DFT results

At the r²SCAN level, hexagonal AlB₂ (space group P6/mmm) shows a volumetric mass density of 3.19 g/cm^3, a signed distance to the hull of all other phases (positive above) of 19 meV per atom, a cohesive energy per atom of 5.36 eV/atom and a total density of states (TDOS) at EF of 0.12 per eV per atom. In the lab, AlB2 (P6/mmm) shows a density of 3.19 g/cm³ (hexagonal, X-ray).

At the GGA-PBEsol level, cubic Ag₆Ca₂B (space group Fm3̄m) shows a volumetric mass density of 7.45 g/cm^3 and a total density of states (TDOS) at EF of 0.45 per eV per atom.

At the r²SCAN level, tetragonal Tl₂Pt (space group I4/mcm) shows a volumetric mass density of 14.80 g/cm^3, a signed distance to the hull of all other phases (positive above) of 25 meV per atom, a cohesive energy per atom of 3.39 eV/atom and a total density of states (TDOS) at EF of 0.363 per eV per atom.

According to r²SCAN+rVV10, orthorhombic InCs₃SbAs (space group Ima2) has a volumetric mass density of 4.59 g/cm^3, a signed distance to the hull of all other phases (positive above) of 27 meV per atom and a cohesive energy per atom of 2.42 eV/atom.

At the r²SCAN level, orthorhombic CoSbS (space group Pbca) shows a volumetric mass density of 7.01 g/cm^3, a signed distance to the hull of all other phases (positive above) of -7 meV per atom and a cohesive energy per atom of 3.78 eV/atom. In experiments on it, the density is 6.97 g/cm³ (pararammelsbergite type, 298 K, ordered, X-ray density).

According to r²SCAN, monoclinic Nb₄CaSr₂O₈Te (space group P2₁/m) has a volumetric mass density of 5.73 g/cm^3, a signed distance to the hull of all other phases (positive above) of 36 meV per atom and a cohesive energy per atom of 6.29 eV/atom.

At the r²SCAN level, triclinic InNiSr₄ (space group P1̄) shows a volumetric mass density of 4.00 g/cm^3, a signed distance to the hull of all other phases (positive above) of 83 meV per atom, a cohesive energy per atom of 2.53 eV/atom and a total density of states (TDOS) at EF of 0.54 per eV per atom.

According to r²SCAN, LiGaO2 (space group Cm) has a volumetric mass density of 4.24 g/cm^3, a signed distance to the hull of all other phases (positive above) of 24 meV per atom and a cohesive energy per atom of 4.72 eV/atom. As measured, LiGaO2 (orthorhombic, class 2mm, Pna21) has a density of 4.19 g/cm³.